Computed values

According to r2SCAN on HSE06 geometries, a Si self-interstitial in diamond cubic Si (charge -1, spin 1/2, about C2v symmetry, nucleus: Si with 5 Si at 2.35 to 2.46 Å, 2.46 Å from the atom with the most spin, mean of 2 alike) (remark: probably depends on the cell's size; sensitive to the k-mesh; the isotropic part lacks core polarization) has an A_iso(²⁹Si) of 22.0 MHz and a ²⁹Si anisotropic HFCC A_aniso (A∥ = A_iso + 2A_aniso) of 0.92 MHz.